Simulation summary

compound, symmetry, case, functional, result
cubic ZrCuGa, "F4̄3m, cubic", -, DFT (r2SCAN), electronic density of states near the Fermi level (within about 0.4 eV) 0.193 states/eV per atom
cubic KLaTa₂O₆, "Fm3̄m, cubic", -, DFT (PBEsol), Hill-averaged Poisson ratio 0.325
trigonal Cs₂NaVI₆, "P3̄m1, trigonal", "neutral argon at an interstitial site (Arᵢ), 30-atom supercell, elemental reference states", PET-OMat-S (machine-learned potential), defect formation enthalpy ΔHf 0.5 eV
rhombohedral ordered ZnS₀.₆Se₀.₄, "R3m, rhombohedral", "phosphorus on the sulfur site (P_S) (site 2 of 3), 11.1% P-doped", hybrid DFT (HSE06), calculated energy of the lowest unoccupied state relative to the highest occupied state 0.000 eV